Computed values

Formula	Symmetry	System	Functional	Remark	Result
Pd₂B	Pnnm	Li incorporated on the Pd sublattice (LiPd), 1 in 16	optB88-vdW	-	density of states within about 0.4 eV of the Fermi energy 0.266 states/eV per atom
Sr2HfCoO6	I4/mmm	N substituting for O, 1 in 18	optPBE-vdW	-	density of states within about 0.4 eV of the Fermi energy 0.352 states/eV per atom; spin polarization P close to the Fermi level -53.97 %; total spin moment per cell 4.004 μ_B; largest on-site spin moment 0.818 μ_B
Sr5Bi3	P63/mcm	K substituting for Sr (14-fold site), 1 in 20	r²SCAN	doubtful: a missing or small moment may come from starting with too little spin, or none	density of states within about 0.4 eV of the Fermi energy 0.256 states/eV per atom
Al₄Zn₃Ba	P4/mmm	Pb incorporated on the Al sublattice (PbAl), 1 in 16	HSE06	-	density of states within about 0.4 eV of the Fermi energy 0.294 states/eV per atom